DFT results

K2AsS3 [C2/m] was studied in r2SCAN, where its formation enthalpy equals -0.94 eV atom⁻¹. the cesium cobalt fluoride Cs3Co2F9 [C2/c] was studied in r²SCAN+U, where its rigidity modulus equals 11 GPa and its Young's modulus E equals 29 GPa. CaAl2As2O7 [R32] was studied in diffusion Monte Carlo on cohesion (with LDA's fixed nodes, against r²SCAN), where its change in cohesive energy on going from DFT to diffusion QMC equals -0.04 eV atom⁻¹. Ca2NI [R-3m] was studied in r²SCAN+rVV10, where its B0 equals 58 GPa. V3Te2 [I4/mmm] was studied in r²SCAN+DMFT at 600 K with a fixed double counting, paramagnetic, where its energy gap from paramagnetic DMFT equals 0.0 eV, its DMFT mass enhancement equals 1.30, its linear specific-heat coefficient γ (DMFT, per f.u.) equals 11.9 mJ/(mol K²), its largest equal-time local moment ⟨m_z²⟩^(1/2) from dynamical mean-field theory (DMFT) equals 1.92 Bohr magnetons and its largest long-lived local moment of the paramagnet along a single axis from dynamical mean-field theory equals 0.23 Bohr magnetons. Cs2SiS3 [C2/m] was studied in diffusion Monte Carlo on cohesion (with LDA's fixed nodes, against r²SCAN), where its change in cohesive energy on going from DFT to diffusion QMC equals 0.05 eV atom⁻¹. Within r²SCAN+U, the manganese chromium fluoride MnCrF5 [C2/c] is found to have a ρ_calc of 3.71 g/cm^3 and an E_hull (compound itself excluded from the hull) of 15 meV atom⁻¹. When MnCrF5 (orthorhombic) is measured, the density is 3.72 g/cm³. the yttrium magnesium selenide Y2MgSe4 [Fd-3m] was studied in HSE06, where its theoretical VBM–CBM gap equals 2.18 eV. ScAl2CON [R-3m] was studied in r2SCAN, where its rigidity modulus equals 135 GPa and its Young's modulus E equals 327 GPa. Within r2SCAN, Mg2Al2Se4S [P-3m1] is found to have a V/N of 23.0 Å³/atom. the scandium tantalum nitride Sc3TaN4 [Pm-3m] was studied in r2SCAN, where its net magnetic moment μ equals 0.00 Bohr magnetons per atom. Within r²SCAN+rVV10, Cd3Te2Se [Cc] is found to have a formation enthalpy of -0.58 eV atom⁻¹. Fe9O10 [P-1] was studied in r²SCAN+U+rVV10, where its B0 equals 170 GPa. intermetallic LuFe2 [P63/mmc] was studied in r2SCAN, where its ρ_calc equals 10.06 g/cm^3, its E_hull (compound itself excluded from the hull) equals 20 meV atom⁻¹, its E_coh equals 4.60 eV atom⁻¹ and its electronic density of states at the Fermi level N(EF) equals 0.97 per eV per atom. Within r2SCAN, the (11-21) surface of calcium beryllium oxide CaBeO2 [P3121] is found to have a surface energy σ of 1.43 J/m2. the strontium molybdenum nitride Sr3MoN4 [Pbca] was studied in derived from DFT (r²SCAN), where its starting DFT (r2SCAN) gap for G0W0 equals 2.62 eV. Within r2SCAN, intermetallic La2Os [Pnma] is found to have a rigidity modulus of 20 GPa and a Young's modulus E of 54.4 GPa. Ba4SbAsO [I4mm] was studied in diffusion Monte Carlo on cohesion (with LDA's fixed nodes, against r²SCAN), where its change in cohesive energy on going from DFT to diffusion QMC equals -0.16 eV atom⁻¹. Al11O15N [Cm] was studied in r²SCAN+rVV10, where its net magnetic moment μ equals 0.00 Bohr magnetons per atom. Within r2SCAN, BaY2F8 (BYF) [I222] is found to have a theoretical VBM–CBM gap of 7.25 eV. Nb4AlC2 [P63/mmc] was studied in r2SCAN, where its theoretical VBM–CBM gap equals 0.00 eV. the lutetium zinc iron oxide LuZnFeO4 [C2/m] was studied in HSE06, where its largest atomic magnetic moment equals 3.92 Bohr magnetons, its magnetic polarization J equals 0.00 T and its min(E_non-FM) − EFM equals -93 meV per magnetic atom. Within r2SCAN, the zinc beryllium tin nitride ZnBeSn2N4 [I-4] is found to have a ρ_calc of 6.27 g/cm^3, an E_hull (compound itself excluded from the hull) of 60 meV atom⁻¹ and an E_coh of 4.11 eV atom⁻¹. Within r2SCAN, the sodium calcium vanadium oxide NaCaVO4 [Cmcm] is found to have a B0 of 80 GPa.